* amorphous P5Se85Te10: r2SCAN (remark: a learned potential made the glass) static dielectric constant 9.98